Task: estimate the r2SCAN meta-GGA result for Y2Ni2Se (R-3m).
Answer: elastic shear modulus 36 GPa and modulus of elasticity in tension 96 GPa

Task: estimate the r2SCAN meta-GGA result for trigonal Al2Co3Fe (P-3m1).
Answer: elastic shear modulus 117 GPa and modulus of elasticity in tension 293 GPa

Q: What does r²SCAN+rVV10 give for Ag2HgSnSe4 (Pmn21)?
A: The elastic shear modulus is 11 GPa and the modulus of elasticity in tension is 30 GPa.

Q: What does DFT (PBEsol) give for hexagonal Hf5Ge3 (P63/mcm)?
A: The elastic shear modulus is 81 GPa and the modulus of elasticity in tension is 205 GPa.

Q: What does r²SCAN+rVV10 give for monoclinic TaTeS (P21/m)?
A: The elastic shear modulus is 22 GPa and the modulus of elasticity in tension is 56 GPa.

Task: estimate the r2SCAN meta-GGA result for orthorhombic Bi2BaCs (Pmmm).
Answer: elastic shear modulus 9 GPa and modulus of elasticity in tension 23 GPa

Q: What does r2SCAN meta-GGA give for tetragonal TiAlN2 (P4/mmm)?
A: The elastic shear modulus is 203 GPa and the modulus of elasticity in tension is 490 GPa.
In experiments on Ti0.5Al0.5N (alloy), the Young's modulus is 450 GPa (film, approximate, sputtered coating, residual stress -1.5 GPa).

Q: What does r2SCAN meta-GGA give for rhombohedral MoSr4O6 (R-3c)?
A: The elastic shear modulus is 48 GPa and the modulus of elasticity in tension is 125 GPa.